{"formula": "Pt₃Th₇", "sg": "P6₃mc, hexagonal", "xc": "r²SCAN+rVV10", "magnetization M [μB/atom]": 0.00}
{"formula": "Th3Sn2O8", "sg": "I4/mmm", "xc": "r²SCAN+rVV10", "magnetization M [μB/atom]": 0.00}
{"formula": "LiSbF₆", "sg": "R-3, rhombohedral", "xc": "r²SCAN+rVV10", "magnetization M [μB/atom]": 0.00}
{"formula": "rock-salt ThC", "sg": "Fm-3m", "xc": "r²SCAN+rVV10", "magnetization M [μB/atom]": 0.00}
{"formula": "T-TaYO₄", "xc": "r2SCAN meta-GGA", "magnetization M [μB/atom]": 0.00}
{"formula": "Ir₂BaSiP", "sg": "I4mm, tetragonal", "xc": "r2SCAN meta-GGA", "magnetization M [μB/atom]": 0.00}
{"formula": "Na₃AsS₄", "sg": "P-42₁c, tetragonal", "xc": "GGA-PBEsol", "magnetization M [μB/atom]": 0.00}
{"formula": "luzonite-type Ga₀.₇₅Al₀.₂₅As", "xc": "r²SCAN+rVV10", "magnetization M [μB/atom]": 0.00}
{"formula": "Sn₂Cs₂O₃", "sg": "I2₁3, cubic", "xc": "r²SCAN+rVV10", "magnetization M [μB/atom]": 0.00}
{"formula": "NiNdSb", "sg": "P6₃/mmc, hexagonal", "xc": "r2SCAN meta-GGA", "remark": "4f moments left out", "magnetization M [μB/atom]": 0.00}
{"formula": "NaSbO3", "sg": "Fd-3m", "xc": "r2SCAN meta-GGA", "magnetization M [μB/atom]": 0.00}
{"formula": "ScIn2", "sg": "I41/amd", "xc": "r2SCAN meta-GGA", "magnetization M [μB/atom]": 0.00}
{"formula": "NiTmBC", "sg": "P4/nmm, tetragonal", "xc": "r2SCAN meta-GGA", "remark": "4f moments left out", "magnetization M [μB/atom]": 0.00}
{"formula": "D1a Ni₄Mo", "xc": "r²SCAN+rVV10", "magnetization M [μB/atom]": 0.00}
{"formula": "Sr2BiF", "sg": "P21/c", "xc": "r2SCAN meta-GGA", "magnetization M [μB/atom]": 0.00}
{"formula": "AlOF", "sg": "Fddd, orthorhombic", "xc": "r2SCAN meta-GGA", "magnetization M [μB/atom]": 0.00}